DFT (r2SCAN) run on LaZnAl2Si (space group I4mm), neutral antisite La on the Al sublattice (La_Al), 25-atom host supercell finished: DOS near EF (about ±0.4 eV) = 0.441 states/eV per atom
WC run on MgAuF5 (space group P-1), neutral F vacancy (site 1 of 3), 28-atom cell (remark: doubtful: a missing or small moment may come from starting with too little spin, or none) finished: net spin magnetisation per cell = 0.000 μ_B, maximum site-projected spin moment = 0.000 μ_B
DFT (r2SCAN) run on Pt3AgO6 (space group Cmmm) (remark: doubtful) finished: DOS near EF (about ±0.4 eV) = 0.369 states/eV per atom
DFT (r2SCAN) run on hexagonal Cr2N(10-10) surface, 4.1 Å slab finished: specific surface energy = 2.8 J m-2
DFT (r2SCAN) run on InSb2Se (space group P-1) finished: volume = 35 Å^3/atom
TPSS run on Sc8TaSbS4 (space group Amm2) (remark: doubtful: it includes the strain energy of another functional's geometry) finished: heat of formation = -1.2 eV atom⁻¹
vdW-DF-cx run on Ba2Pd4GaSb3 (space group P-4m2) finished: DOS near EF (about ±0.4 eV) = 0.541 states/eV per atom
mBEEF run on Au3In4Sb2 (space group Immm) (remark: doubtful) finished: DOS near EF (about ±0.2 eV) = 0.270 states/eV per atom
DFT (r2SCAN) run on V5Ga3 (space group Fmmm) finished: a-axis length = 9.070 Å, b-axis lattice constant = 9.070 Å, c-axis lattice parameter = 10.77 Å
DFT (r2SCAN) run on MgTi5N6 (space group C2/m), Ti-site W (W_Ti) (site 3 of 3), site fraction 1/15 finished: DOS near EF (about ±0.4 eV) = 0.302 states/eV per atom
HSE06+D3 run on Pt2S3Se (space group C2/m), sheet, 2L finished: mean NN distance = 2.388 Å, thickness between the outermost atoms = 8.587 Å, average interlayer spacing = 5.727 Å
r2SCAN+SOC run on HfZrSn (space group Pnma), neutral Hf-on-Sn antisite, 24-atom cell finished: DOS near EF (about ±0.4 eV) = 0.769 states/eV per atom
DFT (r2SCAN) run on Fe2AlGe (space group Pm-3m), Pb substituting for Ge (site 1 of 2), 1 in 8 (remark: doubtful) finished: spin polarisation in the vicinity of the Fermi level = -19.71 %, net spin magnetisation per cell = 2.36 μ_B, maximum site-projected spin moment = 1.217 μ_B
PET-OMAD-S (machine-learned potential) run on InGa2As3 (space group C2221) finished: heat of formation = -0.3 eV atom⁻¹
DFT (r2SCAN) run on Mg4SnSiO8 (space group P3m1), neutral O vacancy defect (Vac_O) (site 4 of 4), 42-atom host supercell finished: average outward displacement of the defect's nearest neighbors = 0.092 Å, largest displacement magnitude among host-lattice atoms = 0.429 Å
hybrid DFT (HSE06) run on AuIn2 (space group Fm-3m), Li substituting for Au, 1 in 8 (remark: doubtful: it includes the strain energy of another functional's geometry) finished: energy of substitution = 0.7 eV